DFT results

crystal & symmetry & functional & width of the hyperbolic frequency range [eV] & interband ε$_2$ averaged over 800–2500 nm \\
\hline
CrMnRu intermetallic & Imma & DFT (r2SCAN) & 0.00 & 65 \\
Mg$_2$Pt$_4$Zn$_3$ intermetallic & C2/m & DFT (r2SCAN) & 0.00 & 34 \\
Mg2PdSn & Pmmn & DFT (r2SCAN) & 0.00 & 40 \\
CaRhGa$_2$ intermetallic & Pnma & DFT (r2SCAN) & 0.00 & 34 \\
Y$_2$Cu$_2$Al intermetallic & Immm & DFT (r2SCAN) & 0.00 & 41 \\
Sr2Zn3Sn & Fmmm & DFT (r2SCAN) & 0.00 & 37 \\
CaPtAs (calcium platinum arsenide) & P$\bar{6}$m2 & DFT (r2SCAN) & 0.41 & 12 \\
Mg$_2$Rh$_5$B$_4$ (magnesium rhodium boride) & Fmmm & DFT (r2SCAN) & 0.00 & 26 \\
Ta3RhPt2 & P4/mmm & DFT (r2SCAN) & 0.00 & 31 \\
Tm$_3$Mg$_2$Al$_2$ intermetallic & Cmmm & DFT (r2SCAN) & 0.00 & 35 \\
MgHfRh2Ga2 & P-3m1 & DFT (r2SCAN) & 0.00 & 30 \\
Ba2Ag2Au4Al & I4/mmm & DFT (r2SCAN) & 0.00 & 26 \\